Calculated properties

a-Ga₂O₃, Ga atom (bonded to 4 O at 1.79 to 1.89 Å), pristine structure from quench run 2 / r²SCAN (remark: such values missed their lab check; a learned potential made the glass; the sign means little, as η is near 1) / quadrupole coupling C_Q of ⁷¹Ga 14.1 MHz / field-gradient asymmetry η 0.98